Calculated properties

r2SCAN on r2SCAN+rVV10 geometries predicts that a surface Ru atom (bonded to 9 Ru, and to Ta of the adsorbate; 0.1 Å above the adsorbate-free surface's top heavy atom) beside reacted Ta(NMe2)5 (split into C8H24N4Ta (on Ru) and C2H6N (on Ru)) on bare Ru(0001) (coverage 0.99 per nm²) (remark: other products may be lower) has a Bader charge of Ru (ground state) of -0.36 e and a Bader charge of Ru (with the core hole, counting its charge) of -0.61 e.